* Ru(0001) surface with a (2×2) overlayer of O in hcp hollows at 0.25 ML coverage, band of the antisymmetric Pt-C stretch of CH3 bonded to Pt (one mode per cell) at the reacting site after the step Pt(MeCp)Me3 → Pt(MeCp)Me2* + Me*, 1.0 nm² cell: rev-vdW-DF2 (remark: the product may have lower forms) average length of the stretching bonds 2.094 Å
* Q³ α-cristobalite SiO2(101) surface (4.9 SiOH nm⁻²), band of the Mo-N stretch of N bonded to two C and Mo (one mode per cell) at the reacting site after the step O-H* + Mo(NtBu)2(NMe2)2 → O-Mo(NtBu)2(NMe2)* + HNMe2, 1.6 nm² cell: PBEsol (remark: the product may have lower forms) average length of the stretching bonds 1.935 Å
* β-Si3N4(0001) with 6.0 NH2 and 6.0 NH per nm², band of the Si-N stretch of NH2 bonded to Hf and Si (the higher in wavenumber of 2 such; 3 modes per cell) at the reacting site after the step N-H* + HfBr4 → N-HfBr3* + HBr, 1.5 nm² cell: PBEsol (remark: the product may have lower forms) average length of the stretching bonds 1.757 Å
* hydroxylated m-HfO2(-111) surface (OH coverage: 2.3 nm⁻² terminal, 2.3 nm⁻² bridging), band of the O-H stretch of hydrogen-bonded OH bonded to two Hf (one mode per cell) at the reacting site before the step O-H* + InMe3 → O-InMe2* + CH4, 1.3 nm² cell: rev-vdW-DF2 average length of the stretching bonds 1.012 Å
* hydroxylated (001) face of monoclinic-phase ZrO2 with bridge-bonded OH at an areal density of 7.5 nm⁻², band of the O-H stretch of hydrogen-bonded OH bonded to two Zr (3 modes per cell) at the reacting site before the step O-H* + SiMe3(NMe2) → O-SiMe3* + HNMe2, 1.1 nm² cell: r2SCAN+rVV10 average length of the stretching bonds 0.976 Å, axial component of the bond's Cartesian interatomic force constant 42.8 eV/Å², H···O hydrogen bond distance 2.06 Å
* bare molybdenum (110) substrate, band of the C-C stretch of CH bonded to two C and Mo (mixed with the bend of CH bonded to two C and two Mo; the highest in wavenumber of 3 such; 2 modes per cell) at the reacting site after the step aniline → NHPh* + H* (aniline dissociates at a bond to H), 1.1 nm² cell: r2SCAN+rVV10 (remark: the product may have lower forms) average length of the stretching bonds 1.446 Å, axial component of the bond's Cartesian interatomic force constant 24.4 eV/Å², relative contribution of the named vibration to the band 41 %
* otherwise H-covered Si(001)-2×1, band of the Si-C stretch of CH3 bonded to Si (one mode per cell) at the reacting site after the step SiH3CH3(g) → SiH3* + CH3* (at the two atoms of one dimer (bare Si and bare Ge)), 2.4 nm² cell: PBEsol (remark: the product may have lower forms) average length of the stretching bonds 1.887 Å
* bare copper (110) substrate, band of the antisymmetric Cu-N stretch of N bonded to two C and two Cu (mixed with the skeletal bend at N bonded to two C and two Cu; one mode per cell) at the reacting site after the step SiMe3(NMe2) → SiMe3* + NMe2*, 1.1 nm² cell: rev-vdW-DF2 (remark: the product may have lower forms) average length of the stretching bonds 1.982 Å
* pristine amorphous InGaZnO4, band of the symmetric Zn-O stretch of O bonded to Al and two Zn (one mode per cell) at the reacting site after the step AlMe2* → AlMe* + Me* (earlier: AlMe3 monomer dissociates at its bond to Me), 1.2 nm² cell: r2SCAN+rVV10 (remark: one small patch, and a learned potential made the glass; the product may have lower forms) average length of the stretching bonds 1.934 Å, axial component of the bond's Cartesian interatomic force constant 7.7 eV/Å²
* hydroxylated α-Al2O3(0001), with 15.3 bridging OH per nm², band of the symmetric Mo-Cl stretch of Cl bonded to Mo (mixed with the motion of the slab's own bonds; one mode per cell) at the reacting site before the step O-MoCl4* + H2O → O-MoCl3(OH)* + HCl (earlier: MoCl5 binds at O-H and loses Cl as HCl), 1.4 nm² cell: r2SCAN+rVV10 average length of the stretching bonds 2.333 Å, axial component of the bond's Cartesian interatomic force constant 9.8 eV/Å²
* bare Rh(111), band of the C-H stretch of CH3 bonded to two Rh (the higher in wavenumber of 2 such; one mode per cell) at the reacting site after the step AlMe3 → AlMe2* + Me*, 1.0 nm² cell: r2SCAN+rVV10 (remark: the product may have lower forms) average length of the stretching bonds 1.097 Å, axial component of the bond's Cartesian interatomic force constant 29.3 eV/Å²
* bare iridium (111) substrate, band of the symmetric Ir-Si stretch of Si bonded to two C and two Ir (mixed with the skeletal bend at Si bonded to two C and two Ir; one mode per cell) at the reacting site after the step SiMe3* → SiMe2* + Me* (earlier: SiMe3(NMe2) dissociates at its bond to NMe2), 1.0 nm² cell: r2SCAN+rVV10 (remark: the product may have lower forms) average length of the stretching bonds 2.372 Å, axial component of the bond's Cartesian interatomic force constant 7.1 eV/Å², relative contribution of the named vibration to the band 46 %